An O atom (bonded to 2 In, 1 Ga and 1 Zn at 1.88 to 2.32 Å) in a-InGaZnO<sub>4</sub> (cooling rate 3 K/ps) (defect-free, quenched sample 5) was studied in r²SCAN with semicore states (remark: such values missed their lab check; a learned potential made the glass; the sign means little, as η is near 1), where its ¹⁷O quadrupole coupling C_Q (eQV_zz/h) equals -3.53 MHz.